Simulation summary

[SevenNet-0 (machine-learned potential)] BaCaTi2O6 in Imm2: ΔHf = -3.12 eV atom⁻¹
[r2SCAN+rVV10] SnMoS4 in P2/m (remark: doubtful: it includes the strain energy of another functional's geometry): ΔHf = -0.57 eV atom⁻¹
[DFT (r2SCAN)] K3Na3Bi2 in P-6m2: ΔHf = -0.47 eV atom⁻¹
[LAK] PbAl2ZrO6 in I-42m (remark: doubtful: it includes the strain energy of another functional's geometry): ΔHf = -2.87 eV atom⁻¹
[MACE-MPA-0 (machine-learned potential)] Li2GaAlO4 in P-3m1: ΔHf = -2.25 eV atom⁻¹
[DFT (LDA)] Pb2NbTiO6 in Pmm2: ΔHf = -2.51 eV atom⁻¹
[DFT-PBEsol] SrCaZrVO6 in Pmmm: ΔHf = -3.03 eV atom⁻¹
[PBE+D3(BJ)] InGaO2 in R3m: ΔHf = -1.24 eV atom⁻¹
[MACE-MPA-0+D3(BJ) (machine-learned potential)] GaAlNP in P3m1: ΔHf = -0.49 eV atom⁻¹
[DFT (r2SCAN)] Ta2Ti2Si3Ge in Pm (remark: doubtful: it includes the strain energy of another functional's geometry): ΔHf = -0.33 eV atom⁻¹
[DFT-PBE] PtPdVSi in Pmc21 (remark: doubtful: it includes the strain energy of another functional's geometry): ΔHf = -0.34 eV atom⁻¹
[MACE-MPA-0 (machine-learned potential)] Li4Au2GaPb in R3m: ΔHf = -0.46 eV atom⁻¹
[SevenNet-l3i5 (machine-learned potential)] SrAl2B2O7 in R32: ΔHf = -2.86 eV atom⁻¹
[DFT (LDA)] Zn2AsBr in P3m1: ΔHf = -0.38 eV atom⁻¹
[DFT (r2SCAN)] Ca3AsBiO7 in I4mm (remark: doubtful: it includes the strain energy of another functional's geometry): ΔHf = -2.05 eV atom⁻¹
[DFT-PBEsol] PbHg3Se2Te2 in Cm: ΔHf = -0.15 eV atom⁻¹
[PBE+U] NaMnGaF6 in P-31c: ΔHf = -2.98 eV atom⁻¹
[SCAN] TlAlBi2 in P4/mmm: ΔHf = 0.26 eV atom⁻¹
[DFT-PBE] TiGeC2 in P3m1 (remark: doubtful: it includes the strain energy of another functional's geometry): ΔHf = 0.17 eV atom⁻¹
[SCAN] SnSi4C5 in P3m1 (remark: doubtful: it includes the strain energy of another functional's geometry): ΔHf = 0.01 eV atom⁻¹
[MACE-MPA-0 (machine-learned potential)] Sc6InN7 in R-3m: ΔHf = -1.63 eV atom⁻¹
[PET-MAD-S 1.6 (machine-learned potential)] InB3N4 in Pmm2 (remark: doubtful: it includes the strain energy of another functional's geometry): ΔHf = -0.17 eV atom⁻¹
[DFT-PBE] GaAlB2As4 in Pmm2 (remark: doubtful: it includes the strain energy of another functional's geometry): ΔHf = 0.45 eV atom⁻¹
[DFT (r2SCAN)] La2FeTiO6 in Fm-3m: ΔHf = -3.14 eV atom⁻¹
[DFT (r2SCAN)] Ga6P2As3Sb in P3m1: ΔHf = -0.03 eV atom⁻¹
[DFT-PBEsol] MgCu2Te3 in P3m1: ΔHf = -0.21 eV atom⁻¹
[WC] AgOsCa2O6 in Fm-3m: ΔHf = -1.58 eV atom⁻¹
[PET-OMat-S (machine-learned potential)] HfZrTiN3 in P3m1: ΔHf = -1.78 eV atom⁻¹
[MACE-MPA-0 (machine-learned potential)] NaBiHf2O6 in P4mm: ΔHf = -2.81 eV atom⁻¹
[SevenNet-l3i5 (machine-learned potential)] CoAuCu2Zn4 in Pmmm: ΔHf = -0.10 eV atom⁻¹
[DFT-PBE] LaYPt4Pb4 in P4mm: ΔHf = -0.40 eV atom⁻¹
[vdW-DF] TiCuBi in P63/mmc (remark: doubtful: it includes the strain energy of another functional's geometry): ΔHf = 0.20 eV atom⁻¹